DFT results

TaNi4CuZn4 [R-3m] by r2SCAN meta-GGA => ρ_calc 10.00 g/cm^3, E_hull (compound itself excluded from the hull) 30 meV atom⁻¹, energy of cohesion 3.85 eV per atom, electronic DOS g(EF) 0.57 per eV per atom
CsNaLiYBi2 [Pbcm] by r2SCAN meta-GGA => ρ_calc 4.96 g/cm^3, energy of cohesion 2.73 eV per atom
LaTiVO6 [P-1] by r2SCAN meta-GGA => ρ_calc 4.52 g/cm^3, E_hull (compound itself excluded from the hull) 39 meV atom⁻¹, energy of cohesion 6.63 eV per atom
ZnTi2GeS6 [Pm] by r2SCAN+rVV10 => ρ_calc 3.53 g/cm^3, E_hull (compound itself excluded from the hull) 24 meV atom⁻¹, energy of cohesion 4.55 eV per atom, electronic DOS g(EF) 0.11 per eV per atom
Ti2Co3IrIn2 [P4/nmm] by r2SCAN meta-GGA => ρ_calc 9.97 g/cm^3, E_hull (compound itself excluded from the hull) 16 meV atom⁻¹, energy of cohesion 4.80 eV per atom, electronic DOS g(EF) 0.22 per eV per atom
LaZrO2 [P3] by r2SCAN meta-GGA => ρ_calc 6.52 g/cm^3, E_hull (compound itself excluded from the hull) 100 meV atom⁻¹
CuIrO2 [C2/m] by r2SCAN meta-GGA => ρ_calc 10.87 g/cm^3, E_hull (compound itself excluded from the hull) 92 meV atom⁻¹, energy of cohesion 4.82 eV per atom, electronic DOS g(EF) 0.41 per eV per atom
ZnSbCl7 [C2/c] by r2SCAN+rVV10 => ρ_calc 3.08 g/cm^3, E_hull (compound itself excluded from the hull) 15 meV atom⁻¹, energy of cohesion 2.58 eV per atom
Lu4Cu4O9 [P2_1/m] by r2SCAN+U => ρ_calc 7.78 g/cm^3, E_hull (compound itself excluded from the hull) 50 meV atom⁻¹
LuMgCo2 [Pmma] by r2SCAN meta-GGA => ρ_calc 7.47 g/cm^3, E_hull (compound itself excluded from the hull) 48 meV atom⁻¹, energy of cohesion 3.98 eV per atom, electronic DOS g(EF) 0.59 per eV per atom
Sr2SnWO6 [P-3] by r2SCAN meta-GGA => ρ_calc 6.72 g/cm^3, E_hull (compound itself excluded from the hull) 63 meV atom⁻¹, energy of cohesion 5.80 eV per atom, electronic DOS g(EF) 0.08 per eV per atom
La2SiO4 [Cmcm] by r2SCAN meta-GGA => ρ_calc 5.37 g/cm^3, E_hull (compound itself excluded from the hull) 82 meV atom⁻¹, energy of cohesion 6.73 eV per atom
BiGeSe4 [P-1] by r2SCAN+rVV10 => ρ_calc 5.87 g/cm^3, E_hull (compound itself excluded from the hull) 34 meV atom⁻¹, energy of cohesion 3.20 eV per atom
MgAu2S2 [Pna2_1] by r2SCAN+rVV10 => ρ_calc 7.10 g/cm^3, E_hull (compound itself excluded from the hull) 67 meV atom⁻¹, energy of cohesion 3.77 eV per atom
Ba2ZnZrS5 [P-1] by r2SCAN meta-GGA => ρ_calc 4.29 g/cm^3, E_hull (compound itself excluded from the hull) 42 meV atom⁻¹, energy of cohesion 4.80 eV per atom
Mg2Ga2O5 [C2/m], non-spin-polarized by r2SCAN meta-GGA => ρ_calc 4.91 g/cm^3, energy of cohesion 5.05 eV per atom
ZnOs2O6 [P4_2/mnm] by r2SCAN meta-GGA => ρ_calc 9.23 g/cm^3, E_hull (compound itself excluded from the hull) -27 meV atom⁻¹, energy of cohesion 5.10 eV per atom
InWO3 [P-1], non-spin-polarized by r2SCAN meta-GGA => ρ_calc 7.10 g/cm^3, energy of cohesion 5.61 eV per atom, electronic DOS g(EF) 0.255 per eV per atom
PbTiO4 [P2_12_12] by r2SCAN+rVV10 => ρ_calc 7.49 g/cm^3, energy of cohesion 5.39 eV per atom
AlTi4Mo16S32 [P-43m] by r2SCAN meta-GGA => ρ_calc 4.74 g/cm^3, E_hull (compound itself excluded from the hull) 100 meV atom⁻¹, energy of cohesion 4.86 eV per atom, electronic DOS g(EF) 0.30 per eV per atom
Li4OF2 [R-3m] by r2SCAN meta-GGA => ρ_calc 2.18 g/cm^3, E_hull (compound itself excluded from the hull) 50 meV atom⁻¹, energy of cohesion 4.17 eV per atom
Zr2SnO6 [P-3m1] by r2SCAN+rVV10 => ρ_calc 6.73 g/cm^3, E_hull (compound itself excluded from the hull) 126 meV atom⁻¹, energy of cohesion 6.67 eV per atom
Sn5C [P-3m1] by r2SCAN meta-GGA => ρ_calc 5.15 g/cm^3, E_hull (compound itself excluded from the hull) 58 meV atom⁻¹, energy of cohesion 3.93 eV per atom, electronic DOS g(EF) 0.07 per eV per atom
CrNb2N3 [P-62m] by r2SCAN meta-GGA => ρ_calc 7.12 g/cm^3, E_hull (compound itself excluded from the hull) 80 meV atom⁻¹, energy of cohesion 6.22 eV per atom, electronic DOS g(EF) 0.12 per eV per atom
La2BiS [R-3m] by r2SCAN meta-GGA => ρ_calc 6.96 g/cm^3, energy of cohesion 5.08 eV per atom, electronic DOS g(EF) 0.517 per eV per atom
ditungsten trinitride [P6_3/mcm], non-spin-polarized by r2SCAN meta-GGA => ρ_calc 12.63 g/cm^3, energy of cohesion 6.63 eV per atom, electronic DOS g(EF) 0.03 per eV per atom
As2Te3 [Cmc21] by r2SCAN+D4 => ρ_calc 4.98 g/cm^3, E_hull (compound itself excluded from the hull) 74 meV atom⁻¹; vs experimental value: As2Te3 (monoclinic, C2/m): density = 6.25 g/cm³
BaMgVF6 [Cccm] by r2SCAN+U => ρ_calc 4.08 g/cm^3, E_hull (compound itself excluded from the hull) 32 meV atom⁻¹
vanadium(IV) selenide [Pnnm] by r2SCAN+D4 => ρ_calc 5.68 g/cm^3, E_hull (compound itself excluded from the hull) 43 meV atom⁻¹, electronic DOS g(EF) 0.04 per eV per atom
Cu3WO5 [C2/m] by r2SCAN+U => ρ_calc 6.12 g/cm^3, E_hull (compound itself excluded from the hull) 94 meV atom⁻¹
LuMn4Si2 [P4_2/mnm] by r2SCAN meta-GGA => ρ_calc 6.95 g/cm^3, E_hull (compound itself excluded from the hull) -9 meV atom⁻¹, energy of cohesion 4.25 eV per atom, electronic DOS g(EF) 0.49 per eV per atom
YGe3N5 [C2] by r2SCAN meta-GGA => ρ_calc 5.27 g/cm^3, E_hull (compound itself excluded from the hull) 61 meV atom⁻¹, energy of cohesion 4.91 eV per atom